With transition-state theory on r2SCAN+rVV10 (no better than guessing on published processes), we obtain for the initial uptake of MoCl5 after the inhibitor aniline (100 Pa; a full layer wherever it stays) on bare Mo(110) versus dried amorphous SiO2, with strained, exposed Si and 1.4 free OH per nm² (precursor at 10 Pa) (remark: this method missed its lab check on sticking probabilities; first steps on ideal surfaces, not a film's selectivity; one patch of a glass that a learned potential made; the limits are for a further step that takes 1 s or no time; the slab has a lower form; this approach missed its lab check on selectivity; uptake on dried SiO2 is rough) a lower limit of log10 of the uptake rate on Mo(110) over that on dried SiO2 (400 °C) of -1.8, a lower limit of log10 of the uptake rate on Mo(110) over that on dried SiO2 (550 °C) of -2.3, a upper limit of log10 of the uptake rate on Mo(110) over that on dried SiO2 (400 °C) of 0.0 and a upper limit of log10 of the uptake rate on Mo(110) over that on dried SiO2 (550 °C) of 0.0.